Simulation summary

monoclinic Al7 B1 N8 [Cm], Y atom occupying a B lattice site (Y(B)), alloy with ordered site occupancies; DFT (r2SCAN) (remark: may be far off, from a poor partition); Bader charge of the Y atom in charge state 0 2.00 e
YF3 (010), top Y atom (originally bonded to 8 F) carrying 1 NMe2 (the surface has 1 F fewer), 1.66 nm² slab cell; r2SCAN+rVV10; Bader charge of the Y atom 2.38 e; total ligand charge from Bader analysis -0.66 e; outward atomic displacement of Y 0.04 Å; shortest Y–surface bond length 2.24 Å; number of remaining Y–surface bonds 7
o-HfO2 [Pca21], Y atom occupying a Hf lattice site (Y(Hf)); DFT (r2SCAN); Bader charge of the Y atom in charge state +1 2.23 e; Bader charge of the Y atom in charge state -1 2.25 e
fluorinated bixbyite Y2O3(111) with 3.1 F/nm², top Y atom (originally bonded to 3 O and 3 F) carrying 2 hfac (the surface has 2 F fewer), 1.94 nm² slab cell; r2SCAN+rVV10 (remark: a state may be metastable); Bader charge of the Y atom 2.25 e; total ligand charge from Bader analysis -1.81 e; outward atomic displacement of Y 0.14 Å; shortest Y–surface bond length 2.18 Å; number of remaining Y–surface bonds 5
zincblende Ge0.5Si0.5, Y atom occupying a Ge lattice site (Y(Ge)); DFT (r2SCAN); Bader charge of the Y atom in charge state 0 1.65 e; Bader charge of the Y atom in charge state -1 1.66 e
α-GeSe, Y atom occupying a Ge lattice site (Y(Ge)); r2SCAN+rVV10; Bader charge of the Y atom in charge state +1 1.92 e